DFT results

formula; system; functional; remark; result
bare ZrN(100); ordered monolayer of the thiol C6H6S (R-SH → RS* + ½ H2, R = phenyl), 3.18 molecules per nm², 1 per cell; r2SCAN+rVV10 on rev-vdW-DF2 geometries; "this kind of calculation missed its lab check; such changes were mostly too negative"; coating-induced work function change 1.01 eV
rutile TiO2, clean (110) surface; ordered monolayer of the alcohol C8H18O (R-OH → RO* + H*, R = octyl, H* on a surface anion), surface density 5.23 molecules per nm², 2 in each cell; r2SCAN+rVV10 on rev-vdW-DF2 geometries; "this kind of calculation missed its lab check; sensitive to the slab's thickness; such changes were mostly too negative; protons moved, so the layer isn't quite the equation's product"; WF shift vs. uncoated substrate (flat-band vacuum-level step) -2.15 eV
hydroxylated wurtzite ZnO(0001), with 5.6 bridging OH per nm²; ordered monolayer of the silanetriol C10H7F17O3Si (O-H* + R-Si(OH)3 → O-Si(OH)2R* + H2O, R = 1H,1H,2H,2H-perfluorodecyl), 2.77 molecules per nm², 1 per cell; r2SCAN+rVV10 on rev-vdW-DF2 geometries; "this kind of calculation missed its lab check; the polar slab has an unscreened field; such changes were mostly too negative; the silanes aren't cross-linked; protons moved, so the layer isn't quite the equation's product; includes a rearrangement of the surface"; WF shift vs. uncoated substrate (flat-band vacuum-level step) 3.40 eV
bare Ag(111); ordered monolayer of the carboxylic acid C3H6O2 (R-COOH → RCOO* + ½ H2, R = ethyl), 5.56 molecules per nm², 2 per cell; optB88-vdW on rev-vdW-DF2 geometries; "this kind of calculation missed its lab check; such changes were mostly too negative; noisy by about 0.05 eV"; coating-induced work function change -0.20 eV
bare tetragonal SrTiO3(001), TiO2-ended; ordered monolayer of the sulfonic acid C18H38O3S (R-SO3H → RSO3* + H*, R = octadecyl, H* on a surface anion), surface density 2.2 molecules per nm², 2 in each cell; r2SCAN+rVV10 on rev-vdW-DF2 geometries; "this kind of calculation missed its lab check; such changes were mostly too negative"; WF shift vs. uncoated substrate (flat-band vacuum-level step) -0.06 eV
unfunctionalized RuAl(110); ordered monolayer of the carboxylic acid C12H24O3 (R-COOH → RCOO* + ½ H2, R = 11-hydroxyundecyl), surface density 3.19 molecules per nm², 2 in each cell; r2SCAN+rVV10 on rev-vdW-DF2 geometries; "this kind of calculation missed its lab check; r2SCAN+rVV10's magnetism here may be an artefact; such changes were mostly too negative"; coating-induced work function change -1.12 eV
pristine (010) surface of β-Ga2O3; ordered monolayer of the alcohol C10H5F17O (R-OH → RO* + H*, R = 1H,1H,2H,2H-perfluorodecyl, H* on a surface anion), surface density 1.46 molecules per nm², 1 in each cell; r2SCAN+rVV10 on rev-vdW-DF2 geometries; "this kind of calculation missed its lab check; such changes were mostly too negative; includes a rearrangement of the surface"; WF shift vs. uncoated substrate (flat-band vacuum-level step) 0.11 eV
clean Rh(111); ordered monolayer of the alcohol C10H5F17O (R-OH → RO* + ½ H2, R = 1H,1H,2H,2H-perfluorodecyl), surface density 2.68 molecules per nm², 1 in each cell; BEEF-vdW on rev-vdW-DF2 geometries; "this kind of calculation missed its lab check; such changes were mostly too negative"; coating-induced work function change -0.55 eV